{"compound": "Ge vacancy near the SiO2/Si0.75Ge0.25(110) interface (Si0.75Ge0.25 strained to Si)", "system": "Si0.75Ge0.25 side of interface 1, d = 6.8 Å, NN = 1 Ge + 3 Si", "method": "HISS", "remark": "one site in one model; one charge is only metastable; the defect moves or rebonds away from this site; the same calculation in HSE06 missed its lab check", "transition level above valence band of Si0.75Ge0.25 (-2/-3) [eV]": 1.59}